Compound; Symmetry; Functional; Remark; Magnetic moment [μ_B/atom]
Y4Si3; I-43d; DFT (r2SCAN); -; 0.00
BaGeO3; Cmcm; DFT (r2SCAN); -; 0.00
Ir8Ru; I4/mmm; DFT (r2SCAN); -; 0.00
Mn7Si2B6; I-4m2; DFT (r2SCAN); -; 0.64
CaCo3Ti4O12; Im-3; r2SCAN+U; the magnetic order is undecided; 0.45
Bi3Sr; Pm-3m; DFT (r2SCAN); -; 0.00
Dy5W(BO3)6; P-1; DFT (r2SCAN); "4f moments left out; the magnetic order is undecided"; 0.10
Li18As6O25; P1; r2SCAN+rVV10; -; 0.00
Sn5Sb2Te8; I4/mmm; DFT (r2SCAN); -; 0.00
Ta7TeS13; R3; r2SCAN+rVV10; the magnetic order is undecided; 0.22
gamma-Ge3N4; -; DFT (r2SCAN); -; 0.00
ordered Sn0.5Ge0.5Te; Pmc21; r2SCAN+rVV10; -; 0.00